{"formula": "monoclinic CaPb₂SnTe₄", "sg": "P2/m, No. 10", "xc": "DD-PBE0", "computed widest gap near the Fermi level [eV]": 0.764, "computed gap between filled and empty levels [eV]": 0.764}